1. CsHoCdTe3 (Cmcm), Cd vacancy, in the growth that favours it most: r2SCAN+rVV10 with HSE06 band edges ΔE_f(q = +2) with the Fermi energy at the VBM 1.70 eV, ΔE_f(q = 0) with the Fermi energy at the VBM 1.28 eV, ΔE_f(q = -1) with the Fermi energy at the VBM 1.63 eV, ΔE_f(q = -2) with the Fermi energy at the VBM 2.40 eV
2. BaAlF5 (P212121), (100) surface, ending in F over F, F and F, from the bulk band edges: DFT-r2SCAN E_vac − E_CBM 0.73 eV
3. chalcopyrite LiAlTe2, substitutional Si impurity at the Al site: DD-RSH-CAM E(+1/0) - E_VBM 2.24 eV, donor ionization energy (+1/0) 1.30 eV, acceptor ionization energy (0/-1) 2.44 eV, E_CBM - E(0/-1) 1.10 eV
4. HP2-SiS2 (P21/c), P on S's site, site 4e at 0.41 0.14 0.58, in the growth that favours it most: r2SCAN with HSE06 band edges formation energy ΔE_f with the Fermi level at the center of the bandgap 1.20 eV
5. RbH2PO3 (P21/c), (011) surface, ending in H over H and O, from the bulk band edges: DFT-r2SCAN valence band maximum below the vacuum level 6.80 eV
6. tetragonal MgGeN2 (I-42d, #122), N-on-Ge antisite: r2SCAN with HSE06 band edges zero-phonon line for hole capture in charge state 0 2.20 eV, relaxation energy E_rel (hole capture, initial charge 0) 0.70 eV, average phonon energy for hole capture in charge state 0 56 meV, S (Huang–Rhys, lower bound) for h⁺ capture at q = 0 12.5, classical barrier height E_b for nonradiative h⁺ capture at q = 0 0.81 eV, emission peak energy for radiative hole capture in charge state 0 1.50 eV
7. LaPd2Ga0.5Sb1.5 (P4/nmm, #129), randomly substituted solid solution: DFT-r2SCAN atomic volume 22.1 Å^3/atom
8. hexagonal Rb3Nb2Br9 (P6_3/mmc, #194), (10-11) face, Br-terminated, with Rb beneath: r2SCAN+rVV10 E_SS − E_V (filled surface states) 0.22 eV, E_CBM − E_SS (lowest unoccupied surface state) 0.19 eV, direction-averaged surface stress (tensile positive) -0.1 N/m
9. cubic Ca3N2, (211) face, terminated by a half layer of Ca2N2, with CaN beneath: DFT-r2SCAN workfunction 2.47 eV
10. zinc-blende InP (F-43m), Mg on In's site next to a vacancy of In: DFT-HSE06 (remark: Mg_In–v_In can rearrange into a lower defect; v_In can rearrange into a lower defect) complex binding energy (energy released on pairing) for Mg_In^{-1} + V_In^{-2} → (Mg_In-V_In)^{-3} -0.38 eV
11. hexagonal GaN, substitutional Mn impurity at the Ga site: r2SCAN with HSE06 band edges E(+1/0) - E_VBM 1.35 eV, donor ionization energy (+1/0) 1.84 eV, acceptor ionization energy (0/-1) 1.95 eV, E_CBM - E(0/-1) 1.24 eV [measured: GaN (P63mc): defect level above the valence band = 1.8 eV (for Mn, acceptor ionization energy), defect level below the conduction band = 1.9 eV (film, for Mn, acceptor, optical absorption threshold)]
12. LiScO2 (I41/amd), interstitial H: DD-RSH-CAM E(+1/-1) - E_VBM 5.45 eV, E_CBM - E(+1/-1) 2.00 eV
13. Ca2MnSbO6 (P21/m): r2SCAN+U E_above_hull 14 meV per atom, ρ_calc 4.97 g cm⁻³, ΔE_f with SOC -2.525 eV/atom
14. orthorhombic Fe14GaGe (Cmmm, #65), (110) face, terminated by 4 Fe, with Fe3Ga beneath: DFT-r2SCAN workfunction 3.92 eV
15. CuSeO3 (C2/m): r2SCAN+rVV10 layer thickness between outermost atomic planes 4.17 angstrom, d_interlayer (bulk) 6.06 angstrom, shortest interatomic distance between layers 3.13 angstrom
16. ScAl3N4 (Cm), interstitial H: DD-RSH-CAM E(+1/-1) - E_VBM 3.61 eV, E_CBM - E(+1/-1) 2.03 eV